With r2SCAN, we obtain for Sc_Mg (4-fold site) in tetragonal magnesium boron nitride (P4/mmm) (1/24 substitution) a theoretical widest gap near the Fermi level of 0.755 eV and a theoretical gap between filled and empty levels of 0.000 eV.

Calculations on a neutral Co vacancy in Ca2CoCuN2 (Pmmm) (24-atom cell) with r2SCAN+rVV10 yield a net spin moment of the cell of 3 μB and a largest spin moment on one atom of 2.122 μB.

Calculations on V2Fe5Pt (C222) with PBEsol+DMFT yield a theoretical band gap of 0.0 eV.

With r2SCAN, we obtain for Te_I in a sheet of Ca2MnI6 (calcium manganese iodide) (1/24 substitution) a substitution energy of 2.1 eV.

Calculations on rhombohedral Cr2TiTa2C5 (chromium titanium tantalum carbide) (R3m) with PBEsol+DMFT (remark: not the ground state) yield a largest lasting moment of a d shell in the paramagnet of 1.478 μB and a largest instantaneous moment of a d shell of 2.324 μB.

Calculations on orthorhombic CdZn3Te4 (cadmium zinc telluride) (Pmm2) with optB88-vdW yield an electron effective mass of 0.07 electron masses.

Calculations on tetragonal SrRhAl4Si2 (strontium rhodium aluminum silicide) (P4/mmm) with r2SCAN yield a density of states within about 0.4 eV of the Fermi level of 0.221 states/eV per atom.

With vdW-DF-cx, we obtain for a (110) thin film of Pd-Au-Ag compound Pd2Au8Ag (~8 Å thick, indexed on the ordered crystal's axes, outermost Au replaced by Ni) a magnetic moment of 0.0 μB per atom.